1. a-HfO$_{2}$ with a surface OH coverage of 6.7 per nm², tricarbonyl(2,3-dimethylbutadiene)ruthenium adsorbed, 1.19 nm² of surface per supercell: transition-state theory on rev-vdW-DF2//r2SCAN+rVV10 (remark: not checked against measurements; one patch of a glass that a learned potential made) Arrhenius activation energy for molecular desorption (250 °C) 0.75 eV, log10 of the first-order rate constant for molecular desorption in s⁻¹ at 150 °C 9.4, log10 of the first-order rate constant for molecular desorption in s⁻¹ at 250 °C 11.1, log10 of the first-order rate constant for molecular desorption in s⁻¹ at 350 °C 12.2, log10 of the first-order rate constant for molecular desorption in s⁻¹ at 450 °C 13.0
2. reaction Mo((CH3)3CN)2(N(CH3)2)2* → Mo(CH3C(CH2)(CH3)N)((CH3)3CN)(N(CH3)2)2* + H* on Mo(111): rev-vdW-DF2 TS C···H distance (bond cleavage) 1.54 Å, rigid-slab imaginary frequency at the first-order saddle point, given as a positive number 943 cm-1, net QTAIM charge on the adsorbate in the transition state -2.32 e, E$_{ZPE}$(TS) − E$_{ZPE}$(IS) -0.17 eV
3. reaction Al(Me-amd)(C2H5)2* → Al(Me-amd)(C2H5)* + C2H5* on Al-terminated θ-CuAl2(001), Me-amd: N,N'-dimethylacetamidinate: harmonic transition-state theory on RPBE//rev-vdW-DF2 (remark: the saddle has no imaginary mode on a rigid slab) log10 k$_{f}$(200 °C) in s⁻¹ 3.5, log10 k$_{f}$(300 °C) in s⁻¹ 4.9, log10 k$_{f}$(400 °C) in s⁻¹ 5.8, log10 k$_{b}$ (s⁻¹ per site, unit coverages) at 300 °C 0.6, log10 of the reactive uptake coefficient per gas-surface collision at T = 300 °C -18.2
4. β-Si$_{3}$N$_{4}$(0001) with 6.0 NH$_{2}$/nm² and 6.0 NH/nm², band of the antisymmetric Mo-F stretch of F bonded to Mo (mixed with the motion of the slab's own bonds; wag of NH2 bonded to Si; one mode per cell) at the reacting site after the step N-H* + MoF6 → N-MoF5* + HF, computational cell 1.5 nm² in area: rev-vdW-DF2 (remark: such values missed their lab check in r2SCAN+rVV10; the product may have lower forms; less sure, as it couples to atoms that were held) harmonic frequency 593 cm-1
5. tetragonal MoSi$_{2}$ [I4/mmm], freestanding 0.63-nm-diameter nanowire oriented along the [001] direction, 18 atoms per unit cell, composition Mo$_{6}$Si$_{12}$, T = 300 K, transport along the wire axis: PBEsol on rescaled r2SCAN geometries (remark: not checked against measurements) ballistic conductance for a Fermi level shift of -0.2 eV 3.60 G₀, ballistic conductance for a Fermi level shift of -0.1 eV 4.40 G₀, ballistic conductance for a Fermi level shift of +0.1 eV 3.00 G₀, ballistic conductance for a Fermi level shift of +0.2 eV 3.31 G₀
6. initially bare TiN(100) with 2.8 N per nm² removed and 3 F put in place of each, periodic surface cell, 0.71 nm² in area: r2SCAN+rVV10 (remark: a rebuilt layer, which a real surface needn't reach; from a provisional projection) arithmetic mean of the F-Ti ICOHP over added F atoms bonded to 2 Ti -3.14 eV, mean ICOBI per F–Ti bond, added F with 2 Ti neighbours 0.37
7. gaseous Cu(EtCp): PBE0-D3(BJ) dipole moment of the molecule, μ 2.14 D, orbital energy of the HOMO -5.46 eV, calculated HOMO-LUMO energy gap 3.35 eV, zero-point vibrational energy 364.2 kJ mol⁻¹, absolute entropy at 298 K (standard state) 381 J/(mol K), strongest infrared absorption peak, harmonic wavenumber 768 cm-1
8. amorphous In-Ga-Zn oxide (In:Ga:Zn = 2:1:2), O atom (bonded to 1 In and 2 Ga; 3.79 Å from the defect) at interstitial H (charge -1; as H on metal; nearest metals Zn at 1.7 Å, Zn at 1.7 Å, In at 2.7 Å, In at 3.2 Å and Zn at 3.4 Å): LAK on r2SCAN geometries (remark: such values missed their lab check; a learned potential made the glass; usually not the lowest form at this charge) electric quadrupole coupling constant C_Q of the O-17 nucleus 4.81 MHz
9. gaseous Te(OMe), name: methoxotellurium: ωB97M-V//ωB97X-D3(BJ) Te 5p contribution to the hole orbital after ionisation without geometry relaxation 94 %, hole-orbital RMS radius (vertical ionisation) 1.6 Å
10. a random diamond-cubic Ge0.917Sn0.083 alloy: DFT (r2SCAN) a$_{0}$ 5.753 Å, ⟨r_Ge-Ge⟩, mean bond length 2.470 Å, mean d(Ge-Sn) 2.605 Å, ⟨r_Sn-Sn⟩, mean bond length 2.740 Å
11. wurtzite Al$_{0.75}$Sc$_{0.25}$N alloyed with Ga at 8.33% of the cation sites, (0001) film biaxially strained by 0%, one Al$_{32}$Sc$_{12}$Ga$_{4}$N$_{48}$ SQS, P reversal in 48 f.u., lowest path found, path unconstrained: r2SCAN+rVV10 volume per cation at the transition state 22.79 Å³, saddle-point c/a ratio 1.571, calculated energy band gap (at the transition state) 3.23 eV
12. gas-phase dissociative ionization e⁻ + InMe3(SMe2) → InMe3⁺ + Me2S + 2 e⁻: ωB97M-V//ωB97X-D3(BJ) (remark: not checked against measurements) reaction threshold energy from thermochemistry at 0 K 8.61 eV
13. OH-terminated amorphous SiO$_{2}$ (4.1 OH nm⁻²), band of the rock of CH3 bonded to C (mixed with the C-C stretch of CH2 bonded to C and Si; the lower in wavenumber of 2 such; one mode per cell) at the reacting site after the step O-H* + Si(nPr)Cl3 → O-Si(nPr)Cl2* + HCl, computational cell 1.5 nm² in area: DFT-PBEsol (remark: not checked against measurements; one small patch, and a learned potential made the glass; the product may have lower forms; rough, from few k-points) per-cell infrared absorption intensity summed over x and y in the surface plane 10 km/mol
14. interstitial H near the interface of SiO$_{2}$ with GaN of either polarity, 3.6 Å into the amorphous SiO2 from interface 2, the N face, (000-1), of GaN against SiO2, bonded to 1 O at charge +1, bonded to 1 Ga at charge -1, Fermi level at the VBM of GaN, against H2 molecules: DFT (r2SCAN) (remark: one site in one model; includes a wider rearrangement of the stack; not checked against measurements) formation energy for a defect charge of -1 2.73 eV
15. the gas-phase reaction POCl3 + NH3 → POCl2(NH2) + HCl: ωB97M-V//PBE0-D3(BJ) in PySCF (remark: not checked against measurements) heat of reaction at 298 K (ΔH, negative if exothermic) -28.1 kJ mol⁻¹
16. substitutional Cl at one S site next to a vacant S site in the same S plane of freestanding single-layer 2H-MoS$_{2}$: r2SCAN+rVV10 favoured charge state q for E$_{F}$ in the middle of the gap 0.00 e
17. hafnon (HfSiO$_{4}$), point defect V$_{O}$, charge -3, spin 1/2, about Cs symmetry, nucleus: Si with 3 O at 1.77 to 1.78 Å and 1 Hf at 2.53 Å, 2.53 Å from the atom with the most spin: DD-PBE0 on HSE06 geometries (remark: the state is in doubt; the isotropic part lacks core polarization) A$_{iso}$(²⁹Si) 41.5 MHz, anisotropic ²⁹Si hyperfine constant b (A∥ = a + 2b) -16.9 MHz
18. diamond cubic Si, point defect Y$_{i}$, charge +2, spin 1/2, about C3v symmetry, nucleus: Si with 4 Si at 2.35 to 2.36 Å, 6.11 Å from the atom with the most spin, mean of 6 alike: r2SCAN on HSE06 geometries spin-up minus spin-down electron count in the atom's Voronoi cell 0.007 electrons
19. the gas-phase dissociation SiF(NCO) → Si(NCO) + F: PBE0-D3(BJ)//ωB97X-D3(BJ) (remark: not checked against measurements) BDE(0 K) 6.11 eV
20. oxygen vacancy with incorporated sulfur near the interface between amorphous Al$_{2}$O$_{3}$ and the amorphous In$_{3}$GaZn$_{2}$O$_{8}$ beneath it, 0.4 Å deep in a-In$_{3}$GaZn$_{2}$O$_{8}$, measured from interface 1: DFT (r2SCAN) (remark: one site in one model; the glass itself may hold the carrier; includes a wider rearrangement of the stack; the same calculation in HSE06 missed its lab check) thermodynamic charge-state transition energy (+2/0) measured from the valence band top of amorphous In$_{3}$GaZn$_{2}$O$_{8}$ 0.98 eV
21. bare copper(111), reaction Hf(OtBu)4 → Hf(OtBu)3* + OtBu* (Hf(OtBu)4 = tetrakis(tert-butoxo)hafnium) at a full inhibitor layer of ethanol (bound by EtOH → C2H5O* + ½ H2; 4.7 per nm²), less one molecule per cell,, 1.48 nm² of surface per supercell: rev-vdW-DF2//r2SCAN+rVV10 (remark: not checked against measurements; a product has no bond to the surface, and might desorb; includes a rearrangement of the surface; the inhibitors move aside, over an unknown barrier) ΔE$_{r}$ for forming the adsorbed products from the non-interacting reactants -0.81 eV
22. oxidation of the Ge–H bond in the Ge cluster model GeH(GeH$_{3}$)$_{2}$-H by HOCl in aqueous solution, etchant conc. 1 M, single-step oxidation, 3 added explicit H₂O: r2SCAN-D4/SMD//B3LYP-D4 (remark: this method missed its lab check; the change with temperature is unreliable; B3LYP-D4 and ωB97M-V disagree, so the saddle may be misplaced; ωB97M-V's barriers for Ge and SiGe are far above those from measured etch rates) common logarithm of the transition-state theory (TST) rate per bond per second in 1 molar etchant at 80 °C 1.8
23. Ni(tmeda) adsorbed on Si-terminated NiSi2(111), tmeda: tetramethylethylenediamine: optB88-vdW//rev-vdW-DF2 (remark: the same calculation in rev-vdW-DF2 missed its lab check) ΔE$_{form}$ (ref. Ni(s), CH$_{4}$(g), NH$_{3}$(g), H$_{2}$(g)) 3.78 eV
24. Si dangling bond (backed by two Si and one O) with added NH2 near the interface of HfO2 on Si(001), 0.5 Å deep in Si, interface 1, top HfO$_{2}$/Si(001) interface: DFT (r2SCAN) (remark: one site in one model; the site was built around H, so may be tight; a lower structure may be missing; not checked against measurements) passivation reaction energy (negative if exothermic) exchanging atoms with N2 molecules and H2 molecules (Fermi level at mid-gap of Si) -2.57 eV, energy of passivation by NH$_{3}$ with elimination of 1/2 H$_{2}$ (E$_{F}$ midway between the Si VBM and CBM, negative if exothermic) -1.58 eV
25. [Ru(C$_{7}$H$_{5}$O$_{2}$)(H$_{2}$O)$_{5}$]²⁺(aq), octahedral, doublet, ligand bound by 1 carboxyl O; ligand, in any protonation state: benzoate: ωB97M-V/SMD//B3LYP-D4 with no outer waters Ru IAO atomic charge 1.42 e, intrinsic atomic orbital charge on the benzoate ligand -0.50 e, average net charge per water ligand from IAO population analysis 0.22 e, IAO charge on the most positive H 0.456 e, spin population ρ$_{s}$(Ru) 0.91
26. indium gallium oxide (amorphous, 1 In per 2 Ga), Ga atom (bonded to 5 O at 1.89 to 1.99 Å), defect-free, melt-quenched sample 2: LAK on r2SCAN geometries (remark: such values missed their lab check; a learned potential made the glass) gallium-71 quadrupolar coupling C_Q -17.0 MHz
27. Mo substituting for one Al atom in the top layer of Al/Rh-terminated RhAl(110): RPBE on rescaled rev-vdW-DF2 geometries (remark: the same calculation in rev-vdW-DF2 missed its lab check on pure metals) Mo-for-Al substitution energy vs. solid molybdenum and aluminum 2.84 eV, energy of segregation from the corresponding site 4.3 Å deep to this site (negative if favorable) -0.53 eV
28. SH⁺ + MoF$_{5}$ + 2e⁻ fragmentation channel of gas-phase MoF$_{5}$(SH) under electron impact: ωB97M-V//ωB97X-D3(BJ) (remark: not checked against measurements) reaction threshold energy from thermochemistry at 0 K 11.41 eV
29. clean (110) surface of tantalum, surface Ta atom (bonded to 10 Ta, and to 2 Cl and Al of the adsorbate; 0.2 Å above the adsorbate-free surface's top heavy atom) beside reacted AlCl3 (split into Al (on Ta) and 3 × Cl (on Ta)), areal coverage of 0.81 per square nanometer: r2SCAN+rVV10 (remark: other products may be lower) d$_{min}$(Ta–Ta) 2.87 Å, upper end of the Ta–Ta bond-length range 3.44 Å, distance from surface Ta to the bonded Cl atom of the adsorbate 2.63 Å, distance from surface Ta to the bonded Al atom of the adsorbate 3.03 Å
30. dangling bond of C3≡Si• type near the SiO$_{2}$ interface with both polar faces of 4H-SiC (model 3), 0.6 Å into the 4H-SiC from interface 1, the Si face, (0001), of 4H-SiC against SiO2, total charge 0, reaction: Si-H → bare Si + H in a nearby bond: HISS + transition-state theory with a kT/h prefactor (remark: one path at one site in one model; the bonds that change differ from those named; the same calculation in HSE06 missed its lab check) common logarithm of the forward rate coefficient in s⁻¹, with zero-point correction, at 125 °C -44.0, common logarithm of the forward rate coefficient in s⁻¹, with zero-point correction, at 400 °C -20.5, log10(k$_{rev}$/s⁻¹) with zero-point energy correction at 125 °C 9.8, log10(k$_{rev}$/s⁻¹) with zero-point energy correction at 400 °C 11.3
31. bare tungsten(110), Mo(CO)6 adsorbed on a full inhibitor layer of aniline (bound by aniline → C6H6N* + ½ H2; 2.0 per nm²), less one molecule per cell,, 1.48 nm² of surface per supercell: r2SCAN+rVV10 (remark: the adsorbed molecule has taken so much charge that it has all but reacted) closest C···W contact, C of the molecule to W of the surface 2.12 Å, vertical position of the precursor's Mo atom relative to the topmost non-hydrogen atom of the unperturbed layer, positive above 0.2 Å, net QTAIM (Bader) charge of the adsorbed species -3.68 e
32. (2×1) phase of H-covered Ge(001), band of the twist of GeH2 bonded to two Ge (mixed with the wag of GeH2 bonded to two Ge; 2 modes per cell) at the reacting site before the step H* + H* → H2(g) (with both atoms from the first of two neighbouring top atoms that aren't dimerised (GeH-H and GeH-H); each site atom also has an outer H), computational cell 2.6 nm² in area: rev-vdW-DF2 intensity-weighted harmonic frequency ΣI_iω_i/ΣI_i 533 cm-1